Crystal & Symmetry & Case & Theory & Remark & Energy of formation [eV per atom] & experimental value \\
\hline
monoclinic Co$_2$TaTiSi$_2$ & P2$_1$/m, No. 11 & - & r2SCAN meta-GGA & doubtful: it includes the strain energy of another functional's geometry & -0.7 & - \\
tetragonal NiCo$_2$Fe & P4/mmm, No. 123 & - & LAK & doubtful: it includes the strain energy of another functional's geometry & 0.0 & - \\
cubic InCuRbCsCl$_6$ & F$\bar{4}$3m, No. 216 & - & DFT-LDA & - & -1.8 & - \\
SnHf2SiO8 & Cmm2 & - & DFT (PBE) & doubtful: it includes the strain energy of another functional's geometry & -2.7 & - \\
rhombohedral ordered BePbAs$_{1.5}$P$_{0.5}$ & R3m, No. 160 & - & PET-MAD-S 1.6 (machine-learned potential) & - & 0.0 & - \\
tetragonal In$_2$Sc$_3$LiMg$_2$ & P$\bar{4}$m2, No. 115 & - & r2SCAN+rVV10 & doubtful: it includes the strain energy of another functional's geometry & -0.3 & - \\
rhombohedral NaSbS$_3$ & R3c, No. 161 & - & DFT (PBEsol) & - & -0.3 & - \\
monoclinic NiHf$_3$Si$_4$ & Pm, No. 6 & - & PET-OMat-S (machine-learned potential) & - & -0.6 & - \\
trigonal Pb$_2$CaSb$_2$ & P$\bar{3}$m1, No. 164 & - & DFT (PBEsol) & - & -0.3 & - \\
A15 AlMo$_3$ & - & - & PET-OMAD-S (machine-learned potential) & - & -0.2 & - \\
monoclinic Fe$_4$B$_3$ & C2/c, No. 15 & - & PET-OMat-S (machine-learned potential) & - & -0.3 & - \\
hexagonal Li$_6$NAs & P$\bar{6}$m2, No. 187 & - & DFT (PBEsol) & - & -0.4 & - \\
cubic Sn$_3$Sr & Pm$\bar{3}$m, No. 221 & - & MS2 & doubtful: it includes the strain energy of another functional's geometry & -0.4 & - \\
Na2TeO4 & Fddd & - & SevenNet-l3i5 (machine-learned potential) & - & -1.4 & Na2TeO4 (phase not stated): formation enthalpy -313 kcal/mol (298 K) \\
InSbSeTe$_2$ & - & two-dimensional structure & optB88-vdW & - & -0.2 & - \\
tetragonal MnPtCo$_6$ & P4/mmm, No. 123 & - & SevenNet-0 (machine-learned potential) & - & 0.0 & - \\
hexagonal Ru$_6$V$_7$P$_8$ & P6/m, No. 175 & - & DFT (PBE) & - & -0.3 & - \\
tetragonal Bi$_4$Cr$_3$La$_3$ & I$\bar{4}$, No. 82 & - & DFT (PBE) & - & -0.2 & - \\
orthorhombic AlB$_3$N$_4$ & Imm2, No. 44 & - & PBE+D3 & doubtful: it includes the strain energy of another functional's geometry & -0.8 & - \\
hexagonal NiMnP & P$\bar{6}$2m, No. 189 & - & DFT (PBE) & - & -0.6 & - \\
Li2H6SeSO10 & P1 & - & vdW-DF-C09 & doubtful: it includes the strain energy of another functional's geometry & -1.2 & - \\
4H-zinc sulfide & P6$_3$mc, No. 186 & started as P63mc (form 2) & DFT (PBEsol) & - & -0.8 & ZnS (phase not stated): formation enthalpy -205.6 kJ/mol (298 K) \\
orthorhombic GeSiO$_3$ & Amm2, No. 38 & - & PW91 & doubtful: it includes the strain energy of another functional's geometry & -1.9 & - \\
trigonal Ga$_2$In$_4$P$_3$Sb$_3$ & P3m1, No. 156 & - & PET-MAD-S 1.6 (machine-learned potential) & - & -0.2 & - \\